[DFT-PBEsol] MgTaRuCu [P42/mmc]: N(E) within ~0.4 eV of EF = 0.646 states/eV per atom, relative energy E_rel (reference: F-43m ordering) = 6.848 meV/atom